We ran r2SCAN on Al solute at the fcc Rh Σ5 (001) twist grain boundary (Γ = 1/0.72 atoms/nm²) (remark: not checked against measurements) and found that its solute energy at the fracture surface, left in place after cleavage, relative to substitutional solution in bulk Rh (negative = segregates) is -0.14 eV.